[PET-MAD-S 1.6 (machine-learned potential)] diantimony triselenide, neutral antimony monovacancy (V_Sb) (6-fold site) in a sheet, 30-atom cell, Sb-rich growth conditions: formation enthalpy = 2.08 eV